Computed values

- chalcopyrite magnesium silicon arsenide: a photovoltaic cell's simulation (drift-diffusion, with HSE06's gap and AMSET on r²SCAN's bands) PCE under the lamp 3.1 %, fill factor under lamp illumination 71 %, short-circuit current per unit incident power under lamp illumination 65 mA/W, Voc under lamp light 0.67 V
- ordered CdTe₀.₂Se₀.₈ in I4̄, light: lamp, lifetime: 1, gap: HSE06, bands: semilocal: a photovoltaic cell's simulation (drift-diffusion, with HSE06's gap and AMSET on r²SCAN's bands) PCE under the lamp 14.6 %, Voc under lamp light 0.45 V, short-circuit current per unit incident power under lamp illumination 473 mA/W, fill factor under lamp illumination 68 %
- Cl3 Li1 Pb1 in R3c: a photovoltaic cell's simulation (drift-diffusion, with HSE06's gap and AMSET on r²SCAN's bands) PCE under the lamp 0 %
- As4 Ba3 Si2 in C2/c: a photovoltaic cell's simulation (drift-diffusion, with HSE06's gap and AMSET on r²SCAN's bands) PCE under the lamp 13.02 %, fill factor under lamp illumination 67 %, short-circuit current per unit incident power under lamp illumination 457 mA/W, Voc under lamp light 0.43 V
- Sc2TeSe2 in Immm: a photovoltaic cell's simulation (drift-diffusion, with HSE06's gap and AMSET on r²SCAN's bands) PCE under the lamp 4.44 %, fill factor under lamp illumination 59 %, short-circuit current per unit incident power under lamp illumination 254 mA/W, Voc under lamp light 0.30 V
- Ba3 Bi2 O6 in I4/mmm: a photovoltaic cell's simulation (drift-diffusion, with HSE06's gap and AMSET on r²SCAN's bands) PCE under the lamp 1.5 %, fill factor under lamp illumination 38 %, short-circuit current per unit incident power under lamp illumination 399 mA/W, Voc under lamp light 0.10 V
- In2 S2 Te1 in I4₁md: a photovoltaic cell's simulation (drift-diffusion, with HSE06's gap and AMSET on r²SCAN's bands) PCE under the lamp 6 %, fill factor under lamp illumination 77 %, short-circuit current per unit incident power under lamp illumination 58 mA/W, Voc under lamp light 1.35 V
- Ag1 Ga1 S4 Zn2 in I4̄2m: a photovoltaic cell's simulation (drift-diffusion, with HSE06's gap and AMSET on r²SCAN's bands) PCE under the lamp 1.83 %, fill factor under lamp illumination 82 %, short-circuit current per unit incident power under lamp illumination 14 mA/W, Voc under lamp light 1.63 V
- Mg2Cd2Te3Se in Cm, light: lamp, lifetime: 1, gap: HSE06, bands: semilocal: a photovoltaic cell's simulation (drift-diffusion, with HSE06's gap and AMSET on r²SCAN's bands) PCE under the lamp 24.8 %, Voc under lamp light 0.92 V, short-circuit current per unit incident power under lamp illumination 349 mA/W, fill factor under lamp illumination 77 %
- BaZnOSe in Cmcm, light: lamp, lifetime: 1, gap: HSE06, bands: semilocal: a photovoltaic cell's simulation (drift-diffusion, with HSE06's gap and AMSET on r²SCAN's bands) PCE under the lamp 0.119 %, Voc under lamp light 1.68 V, short-circuit current per unit incident power under lamp illumination 1 mA/W, fill factor under lamp illumination 73 %
- lead(II) titanate in R3̄: a photovoltaic cell's simulation (drift-diffusion, with HSE06's gap and AMSET on r²SCAN's bands) PCE under the lamp 0 %
- Ag2 Be1 Si1 Te4 in I4̄, light: lamp, lifetime: 1, gap: G0W0, bands: semilocal: a photovoltaic cell's simulation (drift-diffusion, with G0W0's gap and AMSET on r²SCAN's bands) PCE under the lamp 19.74 %, Voc under lamp light 0.76 V, short-circuit current per unit incident power under lamp illumination 344 mA/W, fill factor under lamp illumination 75 %
- orthorhombic zinc tin nitride in Pna2₁, light: lamp, lifetime: 1, gap: HSE06, bands: semilocal, electron mobility: 590, hole mobility: 22: a photovoltaic cell's simulation (drift-diffusion from r²SCAN+rVV10 and HSE06, with an input set by hand) (remark: with an input set by hand) PCE under the lamp 17.9 %, Voc under lamp light 0.54 V, short-circuit current per unit incident power under lamp illumination 458 mA/W, fill factor under lamp illumination 72 %
- palladium diphosphide in C2/c: a photovoltaic cell's simulation (drift-diffusion, with HSE06's gap and AMSET on r²SCAN's bands) PCE under the lamp 2.58 %, fill factor under lamp illumination 42 %, short-circuit current per unit incident power under lamp illumination 478 mA/W, Voc under lamp light 0.13 V